DFT results

Within r2SCAN meta-GGA, half-Heusler MgNiBi [F-43m] is found to have a total e–ph coupling constant of 0.29, a Σλ_ν/λ for the three lowest phonon branches (ν = 1–3) of 41 %, a SC transition temperature (Tc) of 0.00 K, a T_c (anisotropic) of 0.00 K, an electronic specific heat coefficient γ including electron-phonon enhancement of 4.3 mJ/(K² mol of formula units) and a total DOS at the Fermi level (both spins) of 0.47 per eV per atom.